Calculated properties

Within HSE06 hybrid DFT, Mg2GeO4 (space group Fd-3m) is found to have a computed direct band gap of 5.22 eV and a computed band gap with SOC of 5.21 eV. Measurements on Mg2GeO4 (spinel, Fd-3m) find an optical gap of 5.1 eV (film, spectroscopic ellipsometry).